DFT results

According to r²SCAN, orthorhombic LaMg5Cu2 (Immm, no. 71) has a Fermi-level density of states of 0.56 per eV per atom.

At the r²SCAN level, orthorhombic CoRuIr4 (Cmc21, no. 36) shows a Fermi-level density of states of 0.86 per eV per atom.

According to r²SCAN, Sc3PdN (Pm-3m) has a Fermi-level density of states of 0.80 per eV per atom.

At the r²SCAN level, tetragonal WPd6Cu (P4/mmm, no. 123) shows a Fermi-level density of states of 0.45 per eV per atom.

According to r²SCAN, orthorhombic Ti2Pd8As (Immm, no. 71) has a Fermi-level density of states of 0.34 per eV per atom.

At the r²SCAN level, Pd5Au4In (P4/mmm) shows a Fermi-level density of states of 0.29 per eV per atom.

At the r²SCAN level, orthorhombic Sc5Sn2Si2 (Cmce, no. 64) shows a Fermi-level density of states of 0.35 per eV per atom.

According to r²SCAN, orthorhombic Gd2YPt2CuIn3 (Amm2, no. 38) has a Fermi-level density of states of 0.56 per eV per atom.

According to r²SCAN, Y2Pd5Sn2 (P4/mmm) has a Fermi-level density of states of 0.38 per eV per atom.

According to r²SCAN, LiTa3B8 (P6/mmm) has a Fermi-level density of states of 0.21 per eV per atom.

According to r²SCAN, rhombohedral Sc3ZnN (R-3c, no. 167) has a Fermi-level density of states of 0.094 per eV per atom.

According to r²SCAN, orthorhombic CaAgIn (Pnma, no. 62) has a Fermi-level density of states of 0.37 per eV per atom.

At the r²SCAN level, tetragonal Mg2AgGa (P4/mmm, no. 123) shows a Fermi-level density of states of 0.30 per eV per atom.

At the r²SCAN level, orthorhombic HfIrAl (Cmcm, no. 63) shows a Fermi-level density of states of 0.42 per eV per atom.

According to r²SCAN, orthorhombic Y2Pt3In5 (Cmc21, no. 36) has a Fermi-level density of states of 0.49 per eV per atom.

According to r²SCAN, rhombohedral Sc8P3Te4S (R-3m, no. 166) has a Fermi-level density of states of 0.43 per eV per atom.